We ran r2SCAN on r2SCAN+rVV10 geometries on a surface Si atom (bonded to 2 O and C, and to Cl of the adsorbate; 1.9 Å below the adsorbate-free surface's top heavy atom) beside reacted HfCl4 (split into Cl3Hf (on O) and Cl (on Si)) on amorphous SiO2 surface at a coverage of 4.1 Si-CH3 groups per nm² (surface concentration Γ = 0.69 nm⁻²) (remark: one small patch, and a learned potential made the glass; other products may be lower) and found that its Si Bader charge (ground state) is 3.05 e and its Bader charge of Si with the core hole (hole charge included) is 2.73 e.
We ran DFT (r2SCAN) on vacancy-assisted silicon migration in iridium (space group Fm-3m) (on the Ir sublattice, in a pair with one Ir vacancy) and found that its Bader charge on Si at the saddle point is 1.57 e, its magnetic moment of Si at the transition state is 0.0 μ_B, its relaxation volume ΔV_rel at the transition state is -3.8 Å³ and its shortest Si–Ir separation in the transition-state geometry is 2.28 Å.
We ran r2SCAN on r2SCAN+rVV10 geometries on a surface Si atom (bonded to 3 Si, and to O of the adsorbate; 0.3 Å below the adsorbate-free surface's top heavy atom) beside reacted HCOOH (split into CHO2 (on Si) and H (on Si)) on clean Si(100)-p(2×2) with buckled dimers (surface concentration Γ = 0.85 nm⁻²) (remark: other products may be lower) and found that its Si Bader charge (ground state) is 0.74 e and its Bader charge of Si with the core hole (hole charge included) is -0.34 e.
When B on C's site next to a vacancy of C in 4H-SiC (space group P63mc) (4H polytype, charge -1, on the C site with 4 Si at 1.89 Å, atom: Si with 2 C at 1.89 Å and 1 B at 1.99 Å, 1.8 Å from the defect) is calculated with DFT (r2SCAN), the net Bader charge on Si in the ground state is 1.80 e and the change in Si Bader charge relative to the perfect crystal is -0.93 e.
When a Si atom (bonded to 3 O and C) of gaseous trimethoxy(propyl)silane (Si(nPr)(OMe)3) (isolated molecule) is calculated with r2SCAN on r2SCAN+rVV10 geometries, the Si Bader charge (ground state) is 3.10 e and the Bader charge of Si with the core hole (hole charge included) is 2.93 e.
When a surface Si atom (bonded to 4 Ni and Si, and to C of the adsorbate; 0.1 Å above the adsorbate-free surface's top heavy atom; one of 2 alike) beside intact adsorbed hexafluorobutadiene on bare (010) surface of NiSi (space group Pnma, b < a and b < c) (surface concentration Γ = 0.89 nm⁻²) is calculated with r2SCAN on r2SCAN+rVV10 geometries (remark: the thin slab distorts; the surface is metastable, as it has a lower form; at best metastable, as a reacted form is lower), the Si Bader charge (ground state) is 0.83 e and the Bader charge of Si with the core hole (hole charge included) is -0.06 e.
When a Si atom (in ClH2Si; bonded to 2 H and Cl, and to O of the surface) of reacted SiH2Cl2 (split into ClH2Si (on O) and Cl (on Ga)) on amorphous InGaZnO4 bearing 6.9 OH groups per square nanometer (surface concentration Γ = 0.86 nm⁻²) is calculated with r2SCAN on r2SCAN+rVV10 geometries (remark: one small patch, and a learned potential made the glass; the surface is metastable, as it has a lower form; other products may be lower), the Si Bader charge (ground state) is 2.84 e, the Bader charge of Si with the core hole (hole charge included) is 2.33 e and the ΔN_Bader of the adsorbate (core-hole state minus ground state, overestimates charge transfer) is 0.30.
We ran DFT (r2SCAN) on the vacancy-hafnium pair (V_N–Hf_Si) in β-silicon nitride (charge +1, on the N site with 3 Si at 1.73 Å, atom: Si with 3 N at 1.71 to 1.78 Å, 1.8 Å from the defect) (remark: the vacancy's electrons may be shared out unevenly) and found that its net Bader charge on Si in the ground state is 2.30 e and its change in Si Bader charge relative to the perfect crystal is -0.78 e.
When a surface Si atom (bonded to H, 2 Si and 4 Ti; level with the adsorbate-free surface's top heavy atom) beside reacted GeH4 (split into GeH3 (on Si and Ti) and H (on Si and Ti)) on bare C54-TiSi2(001) (coverage 0.64 per nm²) is calculated with r2SCAN on r2SCAN+rVV10 geometries (remark: the thin slab distorts; the surface is metastable, as it has a lower form; other products may be lower), the Si Bader charge (ground state) is -0.05 e and the Bader charge of Si with the core hole (hole charge included) is -0.72 e.
We ran r2SCAN on r2SCAN+rVV10 geometries on a Si atom (bonded to N and 3 C; one of 2 alike) of gaseous hexamethyldisilazane (SiMe3(NHSiMe3)) (isolated molecular species) and found that its Si Bader charge (ground state) is 2.87 e and its Bader charge of Si with the core hole (hole charge included) is 2.19 e.
When a surface Si atom (bonded to H and 3 Ge; level with the surface's top heavy atom) of Si0.5Ge0.5(100)(2×1) surface with one hydrogen atom bonded to each end of every dimer is calculated with r2SCAN on r2SCAN+rVV10 geometries (remark: one random arrangement of the alloy), the Si Bader charge (ground state) is 0.93 e and the Bader charge of Si with the core hole (hole charge included) is -0.06 e.
We ran r2SCAN on r2SCAN+rVV10 geometries on a surface Si atom (bonded to 3 Co and 2 Si, and to N of the adsorbate; 0.1 Å above the adsorbate-free surface's top heavy atom; one of 2 alike) beside intact adsorbed SiH2(NEt2)2 on (111)-oriented CoSi2 with a bare surface ending in the atomic planes Si, Co, Si (surface concentration Γ = 0.91 nm⁻²) (remark: partly dissociated, with a bond stretched by over 18%; at best metastable, as a reacted form is lower) and found that its Si Bader charge (ground state) is 1.06 e and its Bader charge of Si with the core hole (hole charge included) is 0.19 e.
When a Si atom (in C4H12NSi; bonded to 2 C and N, and to O of the surface) of reacted SiMe2(NMe2)2 (split into C4H12NSi (on Al and O) and C2H6N (on Al)) on bare (0001) surface of α-Al2O3 (surface concentration Γ = 0.73 nm⁻²) is calculated with r2SCAN on r2SCAN+rVV10 geometries (remark: other products may be lower), the Si Bader charge (ground state) is 2.92 e, the Bader charge of Si with the core hole (hole charge included) is 2.29 e and the ΔN_Bader of the adsorbate (core-hole state minus ground state, overestimates charge transfer) is 0.27.
When Si on Pt's site at the top of the slip by 1/6[11-2] on (111) in platinum (space group Fm-3m) is calculated with DFT (r2SCAN), the net atomic charge of Si from Bader analysis, site nearest the fault plane is 1.46 e, the shortest interatomic distance from Si at the site adjacent to the fault plane (closest site) is 2.446 Å, the silicon Bader net charge away from the fault (bulk-like site) is 1.07 e, the d_NN(Si) far from the fault is 2.701 Å and the relaxation volume Ω_rel in the bulk-like region distant from the fault is -2.9 Å³.
When a Si atom (in C3H9Si; bonded to 3 C, and to O of the surface) of reacted SiMe3Cl (split into C3H9Si (on O) and Cl (on Hf)) on fluorinated monoclinic HfO2(001), with 7.6 bridging F per nm² (coverage 0.95 per nm²) is calculated with r2SCAN on r2SCAN+rVV10 geometries (remark: one of several forms of this termination; the surface is metastable, as it has a lower form; other products may be lower), the Si Bader charge (ground state) is 2.88 e, the Bader charge of Si with the core hole (hole charge included) is 2.09 e and the ΔN_Bader of the adsorbate (core-hole state minus ground state, overestimates charge transfer) is 0.25.
When F on O's site next to interstitial H in Si2N2O (space group Cmc21) (charge -2, atom: Si with 1 H at 1.56 Å, 1 F at 1.75 Å, 3 N at 1.90 to 1.97 Å and 1 Si at 2.36 Å, 1.0 Å from the defect) is calculated with DFT (r2SCAN), the net Bader charge on Si in the ground state is 2.81 e and the change in Si Bader charge relative to the perfect crystal is -0.32 e.
When silicon incorporated on the aluminum sublattice (Si_Al) in ruthenium aluminide (space group Pm-3m) is calculated with DFT (r2SCAN), the partial charge on silicon from Bader analysis is 0.58 e, the local magnetic moment on Si is 0.0 μ_B, the V_rel is -2.4 Å³, the closest Si-Ru contact is 2.53 Å and the closest Si-Al contact is 3.02 Å.
When the hafnium vacancy (V_Hf) in hafnium silicate (space group I4_1/amd) (q = -2) is calculated with DFT (r2SCAN), the Q_Si (Bader, single atom at r = 2.9 Å from the defect centre) is 3.19 e, the Q_Si (Bader, single atom at r = 3.0 Å from the defect centre) is 3.18 e, the Q_Hf (Bader, single atom at r = 3.5 Å from the defect centre) is 2.72 e, the Q_Si (Bader, single atom at r = 3.5 Å from the defect centre) is 3.17 e, the average partial charge from Bader analysis of 3 hafnium atoms 3.6 Å away from the defect center is 2.71 e and the average partial charge from Bader analysis of 2 silicon atoms 3.6 Å away from the defect center is 3.17 e.
When a Si atom (bonded to H, and to 3 Mo of the surface) of intact adsorbed Si2H6 on adsorbate-free Mo(110) (surface concentration Γ = 0.89 nm⁻²) is calculated with r2SCAN on r2SCAN+rVV10 geometries (remark: partly dissociated, with a bond stretched by over 18%; at best metastable, as a reacted form is lower), the Si Bader charge (ground state) is 1.16 e, the Bader charge of Si with the core hole (hole charge included) is 0.17 e and the ΔN_Bader of the adsorbate (core-hole state minus ground state, overestimates charge transfer) is 1.62.
When Si on Ta's site in amorphous Ta4N (mean over sites) is calculated with DFT (r2SCAN) (remark: a learned potential made the glass), the Bader partial charge of silicon is -0.74 e, the V_Bader(Si) is 17.4 Å³, the magnetic moment of Si is 0.0 μ_B and the d_NN of Si is 2.42 Å.
We ran DFT (r2SCAN) on Si on Al's site at the superlattice intrinsic stacking fault on (111) in scandium trialuminide (space group Pm-3m) (R = 1/3[-1-12]) and found that its net atomic charge of Si from Bader analysis, site nearest the fault plane is -2.00 e, its shortest interatomic distance from Si at the site adjacent to the fault plane (closest site) is 2.627 Å, its silicon Bader net charge away from the fault (bulk-like site) is -1.60 e, its d_NN(Si) far from the fault is 2.826 Å and its relaxation volume Ω_rel in the bulk-like region distant from the fault is -3.7 Å³.
When an added Si atom in a-Cu50Ta50 (seeded in the largest open-volume sites and relaxed, site-averaged) is calculated with DFT (r2SCAN) (remark: a learned potential made the glass), the Bader charge of Si at rest is -0.40 e, the V_B(Si), relaxed site is 14.3 Å³, the atomic magnetic moment of Si at a local energy minimum is 0.0 μ_B and the nearest-neighbour distance from Si at its equilibrium position is 2.25 Å.